[r2SCAN] F6Li6NiO (space group I4/mmm): calculated gap between filled and empty bands at the mesh's k-points, which can be wider than the band gap (0 if under 0.1 eV) = 2.20 eV
[PBE] AlFe4Mo10 (space group Amm2): calculated gap between filled and empty bands at the mesh's k-points, which can be wider than the band gap (0 if under 0.1 eV) = 0.00 eV
[PBE+U] Ba2InMnO5 (space group Ima2): calculated gap between filled and empty bands at the mesh's k-points, which can be wider than the band gap (0 if under 0.1 eV) = 0.00 eV
[PBE] Er3Mn2Pt2Y5 (space group I-4m2) (remark: 4f levels left out): calculated gap between filled and empty bands at the mesh's k-points, which can be wider than the band gap (0 if under 0.1 eV) = 0.00 eV
[PBE+U] Na2Ni2O6Te (space group C2/m): calculated gap between filled and empty bands at the mesh's k-points, which can be wider than the band gap (0 if under 0.1 eV) = 2.45 eV
[r2SCAN] CoF5Ni (space group C2/c): calculated gap between filled and empty bands at the mesh's k-points, which can be wider than the band gap (0 if under 0.1 eV) = 0.60 eV
[PBE] CCo3Cr3 (space group Fd-3m): calculated gap between filled and empty bands at the mesh's k-points, which can be wider than the band gap (0 if under 0.1 eV) = 0.00 eV
[PBE] AsFe2Tl2 (space group Fmm2): calculated gap between filled and empty bands at the mesh's k-points, which can be wider than the band gap (0 if under 0.1 eV) = 0.00 eV